Calculated properties

## in-plane migration of the substitutional W plus Rh-site vacancy pair along the Σ3 (111)[1-10] symmetric tilt boundary of RhAl with the CsCl structure
PBEsol results
remark: not checked against measurements
point-defect segregation energy from bulk RhAl (negative if exothermic): -0.87 eV